We ran transition-state theory on HSE06-D3(BJ)//r2SCAN+rVV10 on tricarbonyl(2,3-dimethylbutadiene)ruthenium adsorbed on clean a-HfO₂ surface (at a gas pressure of 10 Pa, in a 1.19 nm² simulation cell) (remark: not checked against measurements; one patch of a glass that a learned potential made) and found that its log10 of the equilibrium site occupancy (fraction of sites) by the intact molecule at 250 °C, neglecting reactions is -2.5. We ran transition-state theory on r2SCAN+rVV10 on tricarbonyl(trimethylenemethane)ruthenium adsorbed on a full inhibitor layer of diethyl sulfide (bound by Et2S → C4H9S* + ½ H2; 2.7 per nm²), less one molecule per cell, on bare Cu(111) surface (at a gas pressure of 10 Pa, in a 1.48 nm² simulation cell) (remark: not checked against measurements; the inhibitors move aside, over an unknown barrier; with estimated vibrations) and found that its log10 of the equilibrium site occupancy (fraction of sites) by the intact molecule at 250 °C, neglecting reactions is -5.4.